{"formula": "polar orthorhombic HfO2", "sg": "Pca21, orthorhombic", "case": "Sc-for-Hf substitution next to a Mg-for-Hf substitution (ScHf–MgHf), spin-1/2 center with charge 0 and roughly C1 symmetry", "xc": "r2SCAN on HSE06 geometries", "remark": "a lower, rearranged state exists; the electron may be partly the host's own", "total hafnium spin population [electrons]": -0.03, "total magnesium spin population [electrons]": 0.00, "total oxygen spin population [electrons]": 1.03, "total scandium spin population [electrons]": 0.00}
{"formula": "Nb2O5 (amorphous)", "case": "reaction Nb-O + NH3 → Nb-NH2 + H-O of one molecule with one Nb-O bond, single typical site: bond length 2.01 Å, Nb under attack with 5 O neighbors, departing O with 3 Nb neighbors and angles to the bond of 105° and 124°", "xc": "PBE0-D3(BJ) on r2SCAN+rVV10 geometries", "remark": "not checked against measurements; a learned potential made the glass; other bonds change too; the search is unsure in glasses with a metal", "ΔE(free molecule + empty glass → pre-reaction complex) [eV]": -0.09}